Calculated properties

1. orthorhombic tridymite (silicon(IV) oxide) (C2221), (1 1 0) surface, 13.2 Å film: PBE ionization potential 6.51 eV [observed: SiO2 (amorphous): ionisation energy 9.4 eV]
2. ordered Ga0.5Al0.5N(0 1 0) surface (Cm), 7.9 Å film: PBEsol ionization potential 5.79 eV
3. indium monoarsenide, (110) thin film, about 9 Å thick, with P for the outermost As: PBEsol ionization potential 5.12 eV
4. lautite (CuAsS) (Pnma), (100) surface, 11.3 Å film: r2SCAN+SOC ionization potential 4.43 eV